First-principles data

## TiHfPb2O6 (space group #25)
PBE results
remark: doubtful
hole conductivity effective mass (directional harmonic mean): 0.495 m_e